compound	system	method	remark	penetration of the Fermi level into the valence band of the impurity-free host with as many holes in a uniform negative background [eV]
MoTe2 (2H polytype, P63/mmc) containing 2.6×10²⁰ V atoms per cm³ on 2% of its Mo lattice sites	layered bulk, neutral dopants in a periodic supercell, undoped r2SCAN+rVV10 lattice parameters, without SOC	r²SCAN on r²SCAN+rVV10 geometries	not checked against measurements; the sampled k-points may miss some valleys	0.096